DFT results

* V5Cr2Hg2 [I4/mmm, No. 139]: r²SCAN computed band gap 0.00 eV
* Ti2BN [R-3m, No. 166], (0001) facet: r²SCAN work function 4.84 eV
* Hg4Ti2Te3S [P-3m1]: r²SCAN volume 26.9 Å³ per atom
* Mo6Ni6C [Fd-3m], (110) surface, no spin: r²SCAN surface energy 2.98 J/m²
* AlHfTaN4 [P4122, No. 91]: r²SCAN density 8.90 g/cm³, cohesive energy 6.75 eV/atom
* CsCuHfSe3 [Pnma]: r²SCAN+rVV10 net moment 0.00 μB per atom
* Ti2Nb2C3 [C2/m, No. 12]: r²SCAN energy of formation -0.81 eV per atom
* Na3TaO4 [I-43m, No. 217]: r²SCAN shear modulus 53 GPa, Young's modulus 129 GPa
* Ti2Mo4CoAl [R-3m]: r²SCAN density 7.77 g/cm³, energy above competing phases 133 meV/atom, cohesive energy 5.20 eV/atom, states at Fermi level 0.49 per eV per atom
* GaCrMoO6 [P42nm, No. 102]: r²SCAN+U computed band gap 1.38 eV
* LiTaIr2 [Fm-3m]: r²SCAN shear modulus 114 GPa, Young's modulus 296 GPa
* Mg3Mo4N8 [P63/mmc, No. 194], (0001) facet: r²SCAN work function 2.64 eV